DFT results

Compound, System, Functional, Remark, Log10 of the forward rate constant in s⁻¹ (200 °C), Log10 of the forward rate constant in s⁻¹ (300 °C), Log10 of the forward rate constant in s⁻¹ (400 °C)
the reaction Rh(MeCp)(chd)* → Rh(cyclo[CH2CHCHCHCHCH])(MeCp)* + H* on Rh(111) precovered with 7.6 CO per nm², "1.57 nm² cell, chd: 1,3-cyclohexadiene", harmonic transition-state theory on rev-vdW-DF2, "this method missed its lab check on clean surfaces' barriers; the barrier may be too high, as the path starts above the reactants' lowest state; may be too fast, as any rise to the separated fragments isn't counted", 5.3, 6.7, 7.7